DFT results

NdRu2P2 [I4/mmm], (100) surface, 4.0 Å film; GGA-PBEsol (remark: not the ground state); work function: 4.16 eV
Ti6C2N (001) [P42/mnm, No. 136], film thickness 9.2 Å; HSE; work function: 3.17 eV
MgNi4Ga3 [R-3m], (10-10) surface, 4.7 Å film; r2SCAN+rVV10 (remark: doubtful: the cells may differ in a second way, such as a distortion that only some of them made, so their differences needn't come from the stated change); work function: 3.93 eV
BaPtAl2 [R3m], (11-20) surface, 6.5 Å film; rMS-RPBEl; work function: 2.81 eV
Pt4CuSn (100) [C2/m, No. 12], film thickness 6.6 Å; r²SCAN; work function: 5.12 eV
tricopper silicide (0001) [P63/mmc, No. 194], film thickness 8.1 Å; HSEsol (remark: doubtful); work function: 4.84 eV
Pt2Pd2Ni5 (100) [C2/m, No. 12], film thickness 10.4 Å; r²SCAN; work function: 4.61 eV
ZrNbGa (100) [I4/mmm, No. 139], film thickness 7.6 Å; r2SCAN+SOC; work function: 3.68 eV
ZrAuZn2 [Fm-3m], (110) surface, 9.0 Å film; optB88-vdW; work function: 4.46 eV
BaRh2In, (10-10) film, about 12 Å thick (on the ordered crystal's own axes), with Cu for the outermost Rh; HSE; work function: 3.23 eV
CaAgF4 (101) [I41/a, No. 88], film thickness 9.9 Å; r²SCAN; work function: 7.04 eV
LaRh2 (10-10) [P63/mmc, No. 194], film thickness 9.3 Å; rev-vdW-DF2; work function: 3.01 eV